formula & space group & system & measured & functional & remark & electron effective mass m* [m₀] \\
\hline
bütschliite CaK$_{2}$C$_{2}$O$_{6}$ & - & biaxially strained by -0.5% in the (0001) plane & - & SCAN & - & 0.78 \\
AlIn$_{3}$B$_{2}$N$_{6}$ & Cm & - & - & SCAN & - & 0.22 \\
LiNbO3-type ZnGeO$_{3}$ & - & - & - & PBE+D3 & - & 0.19 \\
quartz (SiO$_{2}$) & P3$_{2}$21 & biaxially strained by +0.5% in the (0001) plane & SiO2 (amorphous): electron mass 0.5 m_e (film, tunnelling effective mass, thermally grown thin oxide, Fowler-Nordheim tunnelling) & PBEsol & - & 0.50 \\
TlGeBrI$_{2}$ & Cm & - & - & r2SCAN & - & 0.23 \\
MoW$_{3}$Se$_{8}$ & Pmm2 & uniaxial strain ε = +1.2% along [010] & - & PBE+D3(BJ) & doubtful & 0.75 \\
Sc$_{2}$GeHfO$_{7}$ & Cm & biaxially strained by +1% in the (001) plane & - & r2SCAN & - & 1.78 \\
Zn$_{5}$PbS$_{2}$Se$_{4}$ & Cm & - & - & PBEsol & - & 0.18 \\
Sn3Ge3Si6N16 & P1 & - & - & PBEsol & - & 0.33 \\
Zn$_{4}$MgS$_{4}$Se & R3m & uniaxial strain ε = +4.5% along [0001] & - & PBE & - & 0.16 \\
ZrTiO4 & I-4m2 & -1% biaxial strain in the (001) plane & - & LDA & - & 0.71 \\
SiC & P3m1 & - & SiC (phase not stated): electron mass 0.6 m_e & RPBE & - & 0.35 \\
InGaPAs & P-4m2 & +1.5% biaxial strain in the (001) plane & - & LAK & - & 0.07 \\
Ge3Si3N8 & Pm & +2.25% biaxial strain in the (001) plane, other dimensions held & - & PBEsol & - & 0.35 \\
lonsdaleite (C) & - & biaxially strained by +1% in the (0001) plane & unstrained C (diamond, Fd-3m): electron mass 0.386 m_e (single crystal, conductivity, time-resolved cyclotron resonance) & PBE & - & 0.39 \\
SnHfO3 & R-3 & -4.5% biaxial strain in the (0001) plane & - & rev-vdW-DF2 & - & 0.98 \\